Simulation summary

crystal; symmetry; theory; reflectance (450 nm) [%]; reflectance (550 nm) [%]; reflectance (633 nm) [%]; reflectance (650 nm) [%]
Ba3GaO; Pm-3m; r2SCAN+rVV10; 38; 38; 39; 39
δ-Pd₂Al₃; -; r2SCAN meta-GGA; 39; 53; 54; 52
SrCa₂Pd₂; P4/mbm, no. 127; r2SCAN meta-GGA; 45; 50; 58; 60
SrAg₂BSe₄; I222, no. 23; r2SCAN meta-GGA; 23; 14; 12; 13
Ba₃Zn₁₁; Immm, no. 71; r2SCAN meta-GGA; 61; 60; 62; 62
BaAg₃Ge; I4mm, no. 107; r2SCAN meta-GGA; 59; 55; 56; 56
La2AgIn2; C2/m; r2SCAN meta-GGA; 45; 53; 53; 53
LaMgCu₂Ga₂; P3̄m1, no. 164; r2SCAN meta-GGA; 50; 47; 49; 51
Ti₄C; R3̄m, no. 166; r2SCAN meta-GGA; 45; 45; 46; 47
Sc6NiRh; I4/mmm; r2SCAN meta-GGA; 41; 42; 47; 49
ZrNiPd; C2/m, no. 12; r2SCAN meta-GGA; 47; 42; 42; 42
AuSn4As3; R3m; r2SCAN+rVV10; 41; 40; 41; 40
Y4GeTe4; C2/m; r2SCAN+rVV10; 34; 35; 36; 37
HfRh₄Zn₂Ga; P4/mmm, no. 123; r2SCAN meta-GGA; 48; 51; 47; 48
VRu3Si2; P4/mmm; r2SCAN meta-GGA; 53; 49; 49; 49
Pr₂Pt₃Si₅; Ibam, no. 72; r2SCAN meta-GGA; 47; 46; 50; 50
NbNi₉Ge₂; P4/mmm, no. 123; r2SCAN meta-GGA; 57; 61; 64; 65
ThNi2H2; P6/mmm; r2SCAN meta-GGA; 53; 61; 63; 64
Pd₁₂AlSn₃; P4/mmm, no. 123; r2SCAN meta-GGA; 63; 67; 65; 65
Sc₂MgRh₃; P3̄m1, no. 164; r2SCAN meta-GGA; 37; 52; 58; 60
Ca2RhPtP2; Pmc21; r2SCAN meta-GGA; 44; 46; 44; 45
Sr₂Pt; Fm3̄m, no. 225; r2SCAN meta-GGA; 41; 71; 68; 67
Ir₂InSi; P2/m, no. 10; r2SCAN meta-GGA; 46; 45; 43; 43
Ti2Co3Zn; P4/mmm; r2SCAN meta-GGA; 54; 55; 51; 51